DFT results

Within DFT-LDA, cubic YLaInSn [No. 216] (same cell size and shape as CaLaInSn) is found to have an average DOS within approximately ±0.2 eV of the Fermi level of 0.849 states/eV per atom and an average vF of 4.089 10⁵ m/s. Within DD-RSH-CAM, monoclinic K2CaIBr3 [No. 8] (+2% strain applied along the [010] axis) is found to have a computed bandgap of 6.23 eV. Si3N2O3 [Cmcm] was studied in r2SCAN meta-GGA (remark: doubtful: it relaxed to a cell whose proportions differ from the given one's by over 8%), where its conduction-band effective mass equals 0.55 m_0. trigonal Pb2CdSe2Te [No. 164] was studied in DFT (PBEsol) (remark: doubtful), where its conduction-band effective mass equals 0.21 m_0. cubic Bi2Pd [No. 225] was studied in RPA@r2SCAN, where its ΔEf equals -0.26 eV per atom. Within r2SCAN+D3(BJ)-ATM, tetragonal AlGaSe5 [No. 82] (remark: doubtful) is found to have a conduction-band effective mass of 0.68 m_0. Within MACE-MPA-0 (machine-learned potential), orthorhombic Ca2Al2Se5 [No. 46] is found to have a B0 of 49 GPa. Within r2SCAN+D3(BJ), monoclinic ScSb2Se2S2Br [No. 12] (+2% strain applied along the [010] axis) is found to have a unit-cell edge length a of 12.44 Å, a unit-cell edge length b of 3.880 Å, a cell parameter along the c axis of 9.273 Å, a crystallographic density Dx of 4.890 g/cm^3, a ⟨dNN⟩ of 2.693 Å and a minimum first-shell distance around Se of 2.690 Å. Within DFT (PBEsol), orthorhombic Al5N2As3 [No. 44] (remark: without LO-TO splitting) is found to have a highest-frequency Γ mode without LO–TO splitting of 682 1/cm. monoclinic In2Ti2O7 [No. 12] was studied in DFT (PBEsol), where its volume per atom equals 13.7 Å3/atom. Nb5Pt [Cmmm] was studied in HSE06 hybrid DFT (remark: without LO-TO splitting), where its highest-frequency Γ mode without LO–TO splitting equals 245 1/cm. HfRu2Al [R-3m] was studied in MS2, where its average DOS within approximately ±0.4 eV of the Fermi level equals 0.789 states/eV per atom.